* N(CH$_{3}$)$_{2}$ on Si-terminated t-MoSi$_{2}$(112), A = 1.24 nm²: optB88-vdW//rev-vdW-DF2 (remark: not checked against measurements; the surface itself rearranges) average formation energy ΔE$_{form}$ per adsorbed species at 5.6 adsorbates/nm², with gaseous CH$_{4}$, NH$_{3}$ and H$_{2}$ as references 1.02 eV, average formation energy ΔE$_{form}$ per adsorbed species at 6.5 adsorbates/nm², with gaseous CH$_{4}$, NH$_{3}$ and H$_{2}$ as references 1.29 eV
* adlayer of atomic C on Al-terminated γ-TiAl(110), A = 1.37 nm²: rev-vdW-DF2 (remark: not checked against measurements; the surface itself rearranges; at best metastable in rev-vdW-DF2; lies above a mixture of thinner and denser layers in rev-vdW-DF2) average formation energy per adsorbate at a coverage of 8.8 nm⁻², relative to gas-phase CH$_{4}$ and H$_{2}$ 1.34 eV
* Br adatom layer on the (110) face of molybdenum, A = 1.12 nm²: RPBE//rev-vdW-DF2 adsorbate formation energy averaged over the layer, 8.0 nm⁻², with the chemical potential set by Br$_{2}$(g) -1.93 eV, adsorbate formation energy averaged over the layer, 8.9 nm⁻², with the chemical potential set by Br$_{2}$(g) -1.75 eV, adsorbate formation energy averaged over the layer, 10.7 nm⁻², with the chemical potential set by Br$_{2}$(g) -1.40 eV
* CH$_{3}$O adlayer on the Si-terminated NiSi$_{2}$(111) surface, A = 1.15 nm²: RPBE//rev-vdW-DF2 (remark: not checked against measurements; the surface itself rearranges) average formation energy ΔE$_{form}$ per adsorbed species at 8.7 adsorbates/nm², with gaseous CH$_{4}$, H$_{2}$O and H$_{2}$ as references 0.98 eV, average formation energy ΔE$_{form}$ per adsorbed species at 9.5 adsorbates/nm², with gaseous CH$_{4}$, H$_{2}$O and H$_{2}$ as references 1.14 eV
* adlayer of Me-amd on Si-terminated MnP-type RhSi(011) (axes b < a < c), 1.58 nm² cell, Me-amd: N,N'-dimethylacetamidinate: r2SCAN+rVV10//rev-vdW-DF2 (remark: not checked against measurements; a forced packing, past saturation) average formation energy ΔE$_{form}$ per adsorbed species at 5.1 adsorbates/nm², with gaseous CH$_{4}$, NH$_{3}$ and H$_{2}$ as references 4.54 eV
* CHC/W(110), A = 1.14 nm²: r2SCAN+rVV10//rev-vdW-DF2 average formation energy per adsorbate at a coverage of 6.1 nm⁻², relative to gas-phase CH$_{4}$ and H$_{2}$ 1.09 eV, average formation energy per adsorbate at a coverage of 7.0 nm⁻², relative to gas-phase CH$_{4}$ and H$_{2}$ 1.20 eV
* adlayer of OH on the Si termination of C54-structured TiSi$_{2}$(111), A = 1.36 nm²: optB88-vdW//rev-vdW-DF2 (remark: not checked against measurements; the surface itself rearranges) average formation energy per adsorbate at a coverage of 6.6 nm⁻², relative to gas-phase H$_{2}$O and H$_{2}$ -1.19 eV
* an adlayer of CN on Ni/Si-terminated NiSi(111), 1.16 nm² cell: RPBE//rev-vdW-DF2 (remark: not checked against measurements) average formation energy ΔE$_{form}$ per adsorbed species at 0.9 adsorbates/nm², with gaseous CH$_{4}$, NH$_{3}$ and H$_{2}$ as references 2.80 eV, average formation energy ΔE$_{form}$ per adsorbed species at 3.5 adsorbates/nm², with gaseous CH$_{4}$, NH$_{3}$ and H$_{2}$ as references 2.72 eV, average formation energy ΔE$_{form}$ per adsorbed species at 5.2 adsorbates/nm², with gaseous CH$_{4}$, NH$_{3}$ and H$_{2}$ as references 2.81 eV, average formation energy ΔE$_{form}$ per adsorbed species at 6.0 adsorbates/nm², with gaseous CH$_{4}$, NH$_{3}$ and H$_{2}$ as references 2.92 eV, average formation energy ΔE$_{form}$ per adsorbed species at 6.9 adsorbates/nm², with gaseous CH$_{4}$, NH$_{3}$ and H$_{2}$ as references 3.01 eV
* SiF-covered Si-terminated ZrSi$_{2}$(021) (c < a < b setting), A = 0.92 nm²: rev-vdW-DF2 (remark: not checked against measurements; lies above a mixture of thinner and denser layers in rev-vdW-DF2) average formation energy ΔE$_{form}$ per adsorbed species at 13.1 adsorbates/nm², with gaseous HF, SiH$_{4}$ and H$_{2}$ as references -1.08 eV
* SiH/Cu(111), A = 0.9 nm²: RPBE//rev-vdW-DF2 (remark: at best metastable in rev-vdW-DF2) average formation energy per adsorbate at a coverage of 14.4 nm⁻², relative to gas-phase SiH$_{4}$ and H$_{2}$ 0.26 eV
* F adatom layer on the (0001) face of ruthenium, A = 1.02 nm²: RPBE//rev-vdW-DF2 (remark: a forced packing, past saturation) adsorbate formation energy averaged over the layer, 23.6 nm⁻², with the chemical potential set by F$_{2}$(g) -1.02 eV
* adsorbed layer of Si atoms on Al-terminated theta-CuAl$_{2}$(001), A = 1.46 nm²: rev-vdW-DF2 (remark: not checked against measurements) average formation energy per adsorbate at a coverage of 0.7 nm⁻², relative to gas-phase SiH$_{4}$ and H$_{2}$ -0.45 eV, average formation energy per adsorbate at a coverage of 2.7 nm⁻², relative to gas-phase SiH$_{4}$ and H$_{2}$ -0.36 eV, average formation energy per adsorbate at a coverage of 5.5 nm⁻², relative to gas-phase SiH$_{4}$ and H$_{2}$ -0.20 eV, average formation energy per adsorbate at a coverage of 8.2 nm⁻², relative to gas-phase SiH$_{4}$ and H$_{2}$ -0.07 eV, average formation energy per adsorbate at a coverage of 13.7 nm⁻², relative to gas-phase SiH$_{4}$ and H$_{2}$ 0.02 eV, average formation energy per adsorbate at a coverage of 19.2 nm⁻², relative to gas-phase SiH$_{4}$ and H$_{2}$ 0.15 eV